Computed values

| compound | case | method | remark | C_Q(⁶⁷Zn) [MHz] |
|---|---|---|---|---|
| amorphous InGaZnO4 (cooled at 3 K/ps) | Zn atom (bonded to 4 O; 2.75 Å from the defect) at interstitial H (charge +1; as a hydroxyl; nearest metals Ga at 2.5 Å, Zn at 2.7 Å, Zn at 2.7 Å, In at 2.8 Å and Zn at 2.8 Å) | HSE06 on r2SCAN geometries | such values missed their lab check; a learned potential made the glass | -19.4 |